First-principles data

- uncovered (111) face of iridium, surface Ir atom (bonded to 9 Ir, and to F of the adsorbate; level with the adsorbate-free surface's top heavy atom; one of 3 alike) beside reacted SF6 (split into F3S (on Ir) and 3 × F (on Ir)), adsorbed at a surface density of 0.98 × 10¹⁴ per cm²: r2SCAN+rVV10 (remark: other products may be lower) shortest bond length Ir-Ir 2.67 Å, longest bond length Ir-Ir 2.76 Å, bond length Ir-F (to the adsorbate) 1.97 Å